TaSbO5 [C2/c], electrons; r2SCAN + SOC; 300 K Seebeck coefficient when doped to 1e+18 carriers per cubic centimeter -509 μV K⁻¹; 300 K Seebeck coefficient when doped to 1e+19 carriers per cubic centimeter -313 μV K⁻¹; 300 K Seebeck coefficient when doped to 1e+20 carriers per cubic centimeter -137 μV K⁻¹; 300 K Seebeck coefficient when doped to 1e+21 carriers per cubic centimeter -49 μV K⁻¹
PSbSnSr2 [P21/m], conduction-band electrons; HSE06 + SOC; 300 K Seebeck coefficient when doped to 1e+18 carriers per cubic centimeter -329 μV K⁻¹; 300 K Seebeck coefficient when doped to 1e+19 carriers per cubic centimeter -149 μV K⁻¹; 300 K Seebeck coefficient when doped to 1e+20 carriers per cubic centimeter -43 μV K⁻¹; 300 K Seebeck coefficient when doped to 1e+21 carriers per cubic centimeter -44 μV K⁻¹
SrGa2Se4 (strontium selenogallate) [Cccm], conduction-band electrons; HSE06 + SOC; 300 K Seebeck coefficient when doped to 1e+18 carriers per cubic centimeter -359 μV K⁻¹; 300 K Seebeck coefficient when doped to 1e+19 carriers per cubic centimeter -173 μV K⁻¹; 300 K Seebeck coefficient when doped to 1e+20 carriers per cubic centimeter -59 μV K⁻¹
Ba3InO6Rh [R-3c], hole-type charge carriers; r2SCAN + SOC; 300 K Seebeck coefficient when doped to 1e+18 carriers per cubic centimeter 744 μV K⁻¹; 300 K Seebeck coefficient when doped to 1e+19 carriers per cubic centimeter 545 μV K⁻¹; 300 K Seebeck coefficient when doped to 1e+20 carriers per cubic centimeter 346 μV K⁻¹; 300 K Seebeck coefficient when doped to 1e+21 carriers per cubic centimeter 147 μV K⁻¹
Na2O10Te2U [C2/m], hole-type charge carriers; HSE06 + SOC (remark: The holes are so heavy that they may hop rather than move in bands, which the calculation assumes); 300 K Seebeck coefficient when doped to 1e+18 carriers per cubic centimeter 799 μV K⁻¹; 300 K Seebeck coefficient when doped to 1e+19 carriers per cubic centimeter 601 μV K⁻¹; 300 K Seebeck coefficient when doped to 1e+20 carriers per cubic centimeter 403 μV K⁻¹; 300 K Seebeck coefficient when doped to 1e+21 carriers per cubic centimeter 208 μV K⁻¹
alpha-beryllium hydride, conduction-band electrons; HSE06 + SOC; 300 K Seebeck coefficient when doped to 1e+18 carriers per cubic centimeter -462 μV K⁻¹; 300 K Seebeck coefficient when doped to 1e+19 carriers per cubic centimeter -267 μV K⁻¹; 300 K Seebeck coefficient when doped to 1e+20 carriers per cubic centimeter -102 μV K⁻¹; 300 K Seebeck coefficient when doped to 1e+21 carriers per cubic centimeter -47 μV K⁻¹
C3CoN3Sr3 [P63/m], hole-type charge carriers; r2SCAN + SOC (remark: The undoped crystal's own electrons and holes change the coefficient by 10 μV/K or more up to 10¹⁸ per cm³ at 900 K, and the second set's often at heavier doping and lower temperature too. Those values hang on the gap, and on giving electrons and holes the same relaxation time. r2SCAN usually makes a gap too narrow. HSE06 gives these bands a gap of 1.68 eV); 300 K Seebeck coefficient when doped to 1e+18 carriers per cubic centimeter 761 μV K⁻¹; 300 K Seebeck coefficient when doped to 1e+19 carriers per cubic centimeter 563 μV K⁻¹; 300 K Seebeck coefficient when doped to 1e+20 carriers per cubic centimeter 364 μV K⁻¹; 300 K Seebeck coefficient when doped to 1e+21 carriers per cubic centimeter 162 μV K⁻¹
InVO4 (indium vanadate) [I41/amd], conduction-band electrons; r2SCAN + SOC; 300 K Seebeck coefficient when doped to 1e+18 carriers per cubic centimeter -675 μV K⁻¹; 300 K Seebeck coefficient when doped to 1e+19 carriers per cubic centimeter -477 μV K⁻¹; 300 K Seebeck coefficient when doped to 1e+20 carriers per cubic centimeter -280 μV K⁻¹; 300 K Seebeck coefficient when doped to 1e+21 carriers per cubic centimeter -102 μV K⁻¹
CrO5Sr2 [C2/m], conduction-band electrons; HSE06 + SOC (remark: The electrons are so heavy that they may hop rather than move in bands, which the calculation assumes); 300 K Seebeck coefficient when doped to 1e+18 carriers per cubic centimeter -790 μV K⁻¹; 300 K Seebeck coefficient when doped to 1e+19 carriers per cubic centimeter -592 μV K⁻¹; 300 K Seebeck coefficient when doped to 1e+20 carriers per cubic centimeter -394 μV K⁻¹; 300 K Seebeck coefficient when doped to 1e+21 carriers per cubic centimeter -199 μV K⁻¹
BiSTe [C2/m], conduction-band electrons; HSE06 + SOC; 300 K Seebeck coefficient when doped to 1e+18 carriers per cubic centimeter -56 μV K⁻¹; 300 K Seebeck coefficient when doped to 1e+19 carriers per cubic centimeter -68 μV K⁻¹; 300 K Seebeck coefficient when doped to 1e+20 carriers per cubic centimeter -107 μV K⁻¹; 300 K Seebeck coefficient when doped to 1e+21 carriers per cubic centimeter -12 μV K⁻¹
Ca2GePd2 [Fdd2], conduction-band electrons; HSE06 + SOC; 300 K Seebeck coefficient when doped to 1e+18 carriers per cubic centimeter -22 μV K⁻¹; 300 K Seebeck coefficient when doped to 1e+19 carriers per cubic centimeter -23 μV K⁻¹; 300 K Seebeck coefficient when doped to 1e+20 carriers per cubic centimeter -33 μV K⁻¹; 300 K Seebeck coefficient when doped to 1e+21 carriers per cubic centimeter -44 μV K⁻¹
AgO7Se2Ta [Cmcm], conduction-band electrons; r2SCAN + SOC; 300 K Seebeck coefficient when doped to 1e+18 carriers per cubic centimeter -640 μV K⁻¹; 300 K Seebeck coefficient when doped to 1e+19 carriers per cubic centimeter -442 μV K⁻¹; 300 K Seebeck coefficient when doped to 1e+20 carriers per cubic centimeter -248 μV K⁻¹; 300 K Seebeck coefficient when doped to 1e+21 carriers per cubic centimeter -72 μV K⁻¹
ordered BaZr0.25Ti0.75O3 [R-3m], conduction-band electrons; r2SCAN + SOC; 300 K Seebeck coefficient when doped to 1e+18 carriers per cubic centimeter -465 μV K⁻¹; 300 K Seebeck coefficient when doped to 1e+19 carriers per cubic centimeter -271 μV K⁻¹; 300 K Seebeck coefficient when doped to 1e+20 carriers per cubic centimeter -108 μV K⁻¹; 300 K Seebeck coefficient when doped to 1e+21 carriers per cubic centimeter -50 μV K⁻¹
La2N2S [C2/c], holes; HSE06 + SOC; 300 K Seebeck coefficient when doped to 1e+18 carriers per cubic centimeter 594 μV K⁻¹; 300 K Seebeck coefficient when doped to 1e+19 carriers per cubic centimeter 397 μV K⁻¹; 300 K Seebeck coefficient when doped to 1e+20 carriers per cubic centimeter 209 μV K⁻¹; 300 K Seebeck coefficient when doped to 1e+21 carriers per cubic centimeter 52 μV K⁻¹
B1 holmium mononitride, hole-type charge carriers; r2SCAN + SOC (remark: The undoped crystal's own electrons and holes change the coefficient by 10 μV/K or more up to 10¹⁹ per cm³ at 600 K and up to 10²⁰ at 900 K, and the second set's often at heavier doping and lower temperature too. Those values, of which some even have their sign reversed, hang on the gap, and on giving electrons and holes the same relaxation time. r2SCAN usually makes a gap too narrow. In the DFT code and without spin-orbit coupling, HSE06 gives these bands a gap of 0.89 eV); 300 K Seebeck coefficient when doped to 1e+18 carriers per cubic centimeter 468 μV K⁻¹; 300 K Seebeck coefficient when doped to 1e+19 carriers per cubic centimeter 275 μV K⁻¹; 300 K Seebeck coefficient when doped to 1e+20 carriers per cubic centimeter 118 μV K⁻¹; 300 K Seebeck coefficient when doped to 1e+21 carriers per cubic centimeter 50 μV K⁻¹
GeSe2 (germanium diselenide) [Fdd2], conduction-band electrons; HSE06 + SOC; 300 K Seebeck coefficient when doped to 1e+18 carriers per cubic centimeter -598 μV K⁻¹; 300 K Seebeck coefficient when doped to 1e+19 carriers per cubic centimeter -400 μV K⁻¹; 300 K Seebeck coefficient when doped to 1e+20 carriers per cubic centimeter -205 μV K⁻¹; 300 K Seebeck coefficient when doped to 1e+21 carriers per cubic centimeter -35 μV K⁻¹
Ba3Te4O11 [P-1], holes; r2SCAN + SOC (remark: The holes are so heavy that they may hop rather than move in bands, which the calculation assumes); 300 K Seebeck coefficient when doped to 1e+18 carriers per cubic centimeter 714 μV K⁻¹; 300 K Seebeck coefficient when doped to 1e+19 carriers per cubic centimeter 515 μV K⁻¹; 300 K Seebeck coefficient when doped to 1e+20 carriers per cubic centimeter 316 μV K⁻¹; 300 K Seebeck coefficient when doped to 1e+21 carriers per cubic centimeter 116 μV K⁻¹
Ba2ZnSbP [P21/m], holes; r2SCAN + SOC (remark: The undoped crystal's own electrons and holes change the coefficient by 10 μV/K or more up to 10¹⁸ per cm³ at 600 K and up to 10¹⁹ at 900 K, and the second set's often at heavier doping and lower temperature too. Those values hang on the gap, and on giving electrons and holes the same relaxation time. r2SCAN usually makes a gap too narrow. HSE06 gives these bands a gap of 0.92 eV); 300 K Seebeck coefficient when doped to 1e+18 carriers per cubic centimeter 389 μV K⁻¹; 300 K Seebeck coefficient when doped to 1e+19 carriers per cubic centimeter 203 μV K⁻¹; 300 K Seebeck coefficient when doped to 1e+20 carriers per cubic centimeter 75 μV K⁻¹; 300 K Seebeck coefficient when doped to 1e+21 carriers per cubic centimeter -11 μV K⁻¹
Ag2BeGeSe4 [I-4], conduction-band electrons; r2SCAN + SOC; 300 K Seebeck coefficient when doped to 1e+18 carriers per cubic centimeter -251 μV K⁻¹; 300 K Seebeck coefficient when doped to 1e+19 carriers per cubic centimeter -95 μV K⁻¹; 300 K Seebeck coefficient when doped to 1e+20 carriers per cubic centimeter -64 μV K⁻¹
Rb2SrCr2O8 [R-3m], electrons; r2SCAN + SOC; 300 K Seebeck coefficient when doped to 1e+18 carriers per cubic centimeter -733 μV K⁻¹; 300 K Seebeck coefficient when doped to 1e+19 carriers per cubic centimeter -534 μV K⁻¹; 300 K Seebeck coefficient when doped to 1e+20 carriers per cubic centimeter -337 μV K⁻¹; 300 K Seebeck coefficient when doped to 1e+21 carriers per cubic centimeter -147 μV K⁻¹
Br3H3NSc [P-1], conduction-band electrons; r2SCAN + SOC (remark: The electrons are so heavy that they may hop rather than move in bands, which the calculation assumes); 300 K Seebeck coefficient when doped to 1e+18 carriers per cubic centimeter -697 μV K⁻¹; 300 K Seebeck coefficient when doped to 1e+19 carriers per cubic centimeter -499 μV K⁻¹; 300 K Seebeck coefficient when doped to 1e+20 carriers per cubic centimeter -301 μV K⁻¹; 300 K Seebeck coefficient when doped to 1e+21 carriers per cubic centimeter -109 μV K⁻¹
CuInMo2O8 [C2/c], hole-type charge carriers; r2SCAN + SOC (remark: The undoped crystal's own electrons and holes change the coefficient by 10 μV/K or more up to 10¹⁹ per cm³ at 600 K and up to 10²⁰ at 900 K, and the second set's often at heavier doping and lower temperature too. Those values, of which some even have their sign reversed, hang on the gap, and on giving electrons and holes the same relaxation time. r2SCAN usually makes a gap too narrow. HSE06 gives these bands a gap of 1.18 eV); 300 K Seebeck coefficient when doped to 1e+18 carriers per cubic centimeter 683 μV K⁻¹; 300 K Seebeck coefficient when doped to 1e+19 carriers per cubic centimeter 485 μV K⁻¹; 300 K Seebeck coefficient when doped to 1e+20 carriers per cubic centimeter 288 μV K⁻¹; 300 K Seebeck coefficient when doped to 1e+21 carriers per cubic centimeter 102 μV K⁻¹
CaO2 (calcium peroxide) [C2/c], hole-type charge carriers; HSE06 + SOC; 300 K Seebeck coefficient when doped to 1e+18 carriers per cubic centimeter 734 μV K⁻¹; 300 K Seebeck coefficient when doped to 1e+19 carriers per cubic centimeter 536 μV K⁻¹; 300 K Seebeck coefficient when doped to 1e+20 carriers per cubic centimeter 339 μV K⁻¹; 300 K Seebeck coefficient when doped to 1e+21 carriers per cubic centimeter 154 μV K⁻¹
CoInO6Te [P312], conduction-band electrons; HSE06 + SOC; 300 K Seebeck coefficient when doped to 1e+18 carriers per cubic centimeter -356 μV K⁻¹; 300 K Seebeck coefficient when doped to 1e+19 carriers per cubic centimeter -171 μV K⁻¹; 300 K Seebeck coefficient when doped to 1e+20 carriers per cubic centimeter -44 μV K⁻¹